First-principles data

TASK on r²SCAN+rVV10 geometries gives an MFM capacitor at V = 0 (film: Pca21 ZrO2 (001), both electrodes: Mo (110)) (8 cation planes thick, bcc Mo strained to fit the film, abrupt single-domain model, polarization counted from cubic fluorite, with 1/2 O removed and 1/2 F added for each outermost cation at its top interface, at the bottom electrode) (remark: the same calculation in r2SCAN+rVV10 missed its lab check; includes any change in the interface's bonding) a switching-induced shift of the electron injection barrier (P away from minus toward the electrode) of 0.04 eV. LDA on r²SCAN+rVV10 geometries gives ferroelectric orthorhombic (Pca2_1) Hf0.5Zr0.5O2(111) sandwiched between short-circuited Pt(111) electrodes (6 cation planes thick, ordered alloy, fcc Pt strained to fit the film, abrupt single-domain model, polarization counted from cubic fluorite, with Y in place of all the outermost cations and 1/2 O removed for each outermost cation at its top interface, at the top electrode) (remark: the same calculation in r2SCAN+rVV10 missed its lab check; an electrode reconstructed; includes any change in the interface's bonding) a switching-induced shift of the electron injection barrier (P away from minus toward the electrode) of 0.63 eV. spin-polarized r²SCAN+rVV10 on geometries relaxed without spin gives a short-circuited RuAl(110)/Hf0.5Zr0.5O2(001)/RuAl(110) capacitor with a ferroelectric Pca2_1 film (8 cation planes thick, ordered alloy, CsCl-type RuAl strained to fit the film, abrupt single-domain model, polarization counted from cubic fluorite, with 1 O added for each outermost cation at its top interface, at the top electrode) (remark: the same calculation in r2SCAN+rVV10 missed its lab check; an electrode reconstructed; includes any change in the interface's bonding) a switching-induced shift of the electron injection barrier (P away from minus toward the electrode) of 0.17 eV. PBEsol on r²SCAN+rVV10 geometries predicts that a capacitor stack at 0 V (film: wurtzite Al0.67Sc0.33N (0001), both electrodes: Ru (0001)) (8 cation planes thick, ordered alloy with zigzag chains of the rarer cation, hcp Ru strained to fit the film, abrupt single-domain model, with 1 N added for each outermost cation at its top interface, at the bottom electrode) (remark: the same calculation in r2SCAN+rVV10 missed its lab check; includes any change in the interface's bonding) has a switching-induced shift of the electron injection barrier (P away from minus toward the electrode) of -0.05 eV.